Task: estimate the rev-vdW-DF2 result for Ti2TaMoSe8 in Pmm2.
Answer: density of states within about 0.4 eV of the Fermi energy 0.526 states/eV per atom

Q: What does DFT (PBE) give for Ru5Si3 in Pbam (uniaxial [001] strain of -1.2%)?
A: The density of states within about 0.4 eV of the Fermi energy is 0.698 states/eV per atom.

Q: What does PW91 give for MoNb5CN5 in P3m1 (at 8 GPa)?
A: The density of states within about 0.4 eV of the Fermi energy is 0.489 states/eV per atom.

Task: estimate the DFT (LDA) result for ordered Zr0.25Ti0.75S2 in C222 ((001) biaxial strain, ε = -0.5%).
Answer: density of states within about 0.4 eV of the Fermi energy 0.259 states/eV per atom

Task: estimate the WC result for ordered Hf0.4Zr0.6Se2 in C2/m (uniaxial [010] strain of +1.5%) (remark: doubtful).
Answer: density of states within about 0.4 eV of the Fermi energy 0.344 states/eV per atom

Task: estimate the optB88-vdW result for TiNb3Ru8 in P-4m2 (using the TiNb3Co8 cell parameters).
Answer: density of states within about 0.4 eV of the Fermi energy 0.923 states/eV per atom

Task: estimate the DFT (PBEsol) result for C14 ScFe2.
Answer: density of states within about 0.4 eV of the Fermi energy 0.941 states/eV per atom, spin polarization P close to the Fermi level 5.04 % and largest on-site spin moment 1.519 Bohr magnetons

Q: What does DFT (PBE) give for Mo5Ge3 in I4/mcm?
A: The density of states within about 0.4 eV of the Fermi energy is 0.642 states/eV per atom.

Q: What does DFT (PBE) give for Ba3Ti3O8 in C2/m (+2% uniaxial strain along [100])?
A: The density of states within about 0.4 eV of the Fermi energy is 0.307 states/eV per atom, the spin polarization P close to the Fermi level is 45.22 %, the largest on-site spin moment is 0.514 Bohr magnetons, the ΔE vs. the undeformed cell is 3.081 meV/atom and the σ_uniaxial (tensile > 0) is 3.473 GPa.

Task: estimate the DFT (PBE) result for Mo4Cr4CN7 in P3m1 (remark: doubtful).
Answer: density of states within about 0.4 eV of the Fermi energy 0.579 states/eV per atom

Q: What does r²SCAN+rVV10 give for WRe3O12 in Pm (using the WMo3O12 cell parameters) (remark: doubtful)?
A: The density of states within about 0.4 eV of the Fermi energy is 0.287 states/eV per atom.

Task: estimate the r²SCAN+D3(BJ) result for In5SbSe2Te7 in P3m1.
Answer: density of states within about 0.4 eV of the Fermi energy 0.261 states/eV per atom

Task: estimate the DFT (LDA) result for Mo6SnS8 Chevrel phase (uniaxial [0001] strain of +1.6%) (remark: doubtful).
Answer: density of states within about 0.4 eV of the Fermi energy 0.466 states/eV per atom

Q: What does DFT (LDA) give for ZrMo3Te8 in Pm?
A: The density of states within about 0.4 eV of the Fermi energy is 0.543 states/eV per atom.

Task: estimate the DFT (PBEsol) result for Ti2Mo4Co7 in R3m.
Answer: density of states within about 0.4 eV of the Fermi energy 1.254 states/eV per atom

Task: estimate the r²SCAN+rVV10 result for ordered TaW1.5Mo0.5N3 in P3m1.
Answer: density of states within about 0.4 eV of the Fermi energy 0.604 states/eV per atom